## Co1 Rh1 (space group P3m1, No. 156)
r2SCAN+rVV10 results
remark: doubtful: it includes the strain energy of another functional's geometry
ΔHf: 0.06 eV atom⁻¹

## Mn2CoPd (space group P-6m2)
rSCAN results
remark: not the ground state; doubtful: it includes the strain energy of another functional's geometry
ΔHf: -0.10 eV atom⁻¹

## Ag4Cu3In3 (space group Amm2)
PET-OMat-S (machine-learned potential) results
ΔHf: 0.10 eV atom⁻¹

## ordered In₀.₁₂₅Al₀.₈₇₅N (space group P4/mmm, No. 123)
MS2 results
remark: doubtful: it includes the strain energy of another functional's geometry
ΔHf: -1.10 eV atom⁻¹

## AuIn3As2Se2 (space group P-4m2)
PET-OMAD-S (machine-learned potential) results
ΔHf: -0.22 eV atom⁻¹

## As1 Bi1 S2 (space group P3m1, No. 156)
PET-OMAD-S (machine-learned potential) results
remark: doubtful: it includes the strain energy of another functional's geometry
ΔHf: -0.16 eV atom⁻¹

## AuNi3Sn4 (space group C2/m)
MACE-MPA-0 (machine-learned potential) results
ΔHf: -0.22 eV atom⁻¹

## As2 Ga5 N1 P2 (space group R3m, No. 160)
r2SCAN+rVV10 results
remark: doubtful: it includes the strain energy of another functional's geometry
ΔHf: -0.32 eV atom⁻¹